## (001)-oriented polar orthorhombic ZrO2 (space group Pca2_1) between short-circuited nitrogen-terminated HfN(111) electrodes, 8 cation planes thick, rock-salt HfN strained to fit the film, abrupt single-domain model, polarization counted from cubic fluorite, planes counted from the interface that the polarization points away from
r2SCAN+rVV10 results
remark: not checked against measurements; an electrode reconstructed
mean cation Bader charge in cation plane 1: 2.64 e
mean cation Bader charge in cation plane 2: 2.68 e
mean cation Bader charge in cation plane 3: 2.68 e
mean cation Bader charge in cation plane 4: 2.68 e
mean cation Bader charge in cation plane 5: 2.68 e
mean cation Bader charge in cation plane 6: 2.68 e

## tetragonal P4mm KNbO3(001) ferroelectric capacitor with Ir(001) electrodes under short-circuit boundary conditions, 16 cation planes thick, ending in NbO2 below and KO above, fcc Ir strained to fit the film, abrupt single-domain model, polarized toward the top interface, planes counted from the interface that the polarization points away from
r2SCAN+rVV10 results
remark: not checked against measurements
mean cation Bader charge in cation plane 1: 2.56 e
mean cation Bader charge in cation plane 2: 0.83 e
mean cation Bader charge in cation plane 3: 2.84 e
mean cation Bader charge in cation plane 4: 0.83 e
mean cation Bader charge in cation plane 5: 2.85 e
mean cation Bader charge in cation plane 6: 0.83 e

## capacitor stack at 0 V (film: wurtzite Al0.67Sc0.33N (0001), both electrodes: Ru (0001)), 8 cation planes thick, ordered alloy with zigzag chains of the rarer cation, hcp Ru strained to fit the film, abrupt single-domain model, with 1 N added for each outermost cation at its top interface, polarized away from the top interface, planes counted from the interface that the polarization points away from
r2SCAN+rVV10 results
remark: not checked against measurements
mean cation Bader charge in cation plane 1: 2.23 e
mean cation Bader charge in cation plane 2: 2.23 e
mean cation Bader charge in cation plane 3: 2.23 e
mean cation Bader charge in cation plane 4: 2.23 e
mean cation Bader charge in cation plane 5: 2.23 e
mean cation Bader charge in cation plane 6: 2.23 e

## polar Pca2_1 HfO2(001) slab between the (110) faces of two iridium electrodes shorted together, 8 cation planes thick, fcc Ir strained to fit the film, abrupt single-domain model, polarization counted from cubic fluorite, polarized from bottom to top, with one O moved from the film's outermost layer into the electrode at the top interface, one per 79 Å², neutral cell, planes counted from the interface that the polarization points away from
r2SCAN+rVV10 results
remark: not checked against measurements; an electrode reconstructed; the defect may be spread over several sites
mean cation Bader charge in cation plane 1: 2.58 e
mean cation Bader charge in cation plane 2: 2.65 e
mean cation Bader charge in cation plane 3: 2.65 e
mean cation Bader charge in cation plane 4: 2.66 e
mean cation Bader charge in cation plane 5: 2.66 e
mean cation Bader charge in cation plane 6: 2.66 e

## shorted Rh(110)/t-ZrO2(100) (P42/nmc)/Rh(110) capacitor, 8 cation planes thick, clamped to the polar phase's lattice, pseudocubic indices, fourfold axis in the plane along the polar phase's long axis, fcc Rh strained to fit the film, abrupt single-domain model, planes counted from an interface, mean of both sides
r2SCAN+rVV10 results
remark: not checked against measurements
mean cation Bader charge in cation plane 1: 2.53 e
mean cation Bader charge in cation plane 2: 2.68 e
mean cation Bader charge in cation plane 3: 2.68 e
mean cation Bader charge in cation plane 4: 2.68 e

## shorted parallel-plate capacitor made of (0001)-oriented WZ Al0.86B0.14N and (111)-oriented, titanium-terminated TiN electrodes, 8 cation planes thick, ordered alloy with zigzag chains of the rarer cation, rock-salt TiN strained to fit the film, single domain, planes counted from the interface that the polarization points away from
r2SCAN+rVV10 results
remark: not checked against measurements; an interface reacted
mean cation Bader charge in cation plane 1: 2.34 e
mean cation Bader charge in cation plane 2: 2.36 e
mean cation Bader charge in cation plane 3: 2.36 e
mean cation Bader charge in cation plane 4: 2.36 e
mean cation Bader charge in cation plane 5: 2.36 e
mean cation Bader charge in cation plane 6: 2.36 e

## a shorted capacitor of wurtzite GaN (0001) between VO2-ended SrVO3(001) electrodes, 8 cation planes thick, cubic perovskite SrVO3 strained to fit the film, abrupt single-domain model, planes counted from the interface that the polarization points away from
r2SCAN+rVV10 results
remark: not checked against measurements; an electrode reconstructed
mean cation Bader charge in cation plane 1: 1.61 e
mean cation Bader charge in cation plane 2: 1.62 e
mean cation Bader charge in cation plane 3: 1.62 e
mean cation Bader charge in cation plane 4: 1.62 e
mean cation Bader charge in cation plane 5: 1.62 e
mean cation Bader charge in cation plane 6: 1.62 e

## polar Pca2_1 Hf0.5Zr0.5O2(001) slab between the (110) faces of two tungsten electrodes shorted together, 8 cation planes thick, ordered alloy, bcc W strained to fit the film, abrupt single-domain model, polarization counted from cubic fluorite, polarized from bottom to top, with one added O atom in the top electrode, one per 79 Å², neutral cell, planes counted from the interface that the polarization points away from
r2SCAN+rVV10 results
remark: not checked against measurements
mean cation Bader charge in cation plane 1: 2.45 e
mean cation Bader charge in cation plane 2: 2.67 e
mean cation Bader charge in cation plane 3: 2.67 e
mean cation Bader charge in cation plane 4: 2.67 e
mean cation Bader charge in cation plane 5: 2.67 e
mean cation Bader charge in cation plane 6: 2.67 e